DFT results

| Formula | Functional | Closest C(ads)–Ru(surf) contact [angstrom] | Closest N(ads)–Ru(surf) contact [angstrom] | Internal C-C bond length of the adsorbate [angstrom] | d_C–O of the adsorbed species [angstrom] | d_C–N of the adsorbed species [angstrom] | Longest carbon-hydrogen bond length in the adsorbate [angstrom] |
|---|---|---|---|---|---|---|---|
| CH3NC(C)O* on Ru(10-11) | rev-vdW-DF2 | 2.09 | 2.11 | 1.50 | 1.21 | 1.47 | 1.11 |